YScFe4 (space group F-43m), neutral Sc vacancy, 24-atom cell, from the pure elements; GGA-PBEsol; E_form: 2.77 eV
B2 RuAl (space group Pm-3m), neutral C interstitial, 32-atom cell, Ru-rich; PET-MAD-S 1.6 (machine-learned potential); E_form: 1.32 eV
Si4GeC3 (space group P-43m), neutral Ge vacancy, 32-atom cell, from the pure elements; r2SCAN meta-GGA (remark: doubtful); E_form: 1.55 eV
TiVC2 (space group R-3m), neutral C self-interstitial, 28-atom cell, from the pure elements; r2SCAN meta-GGA; E_form: 3.32 eV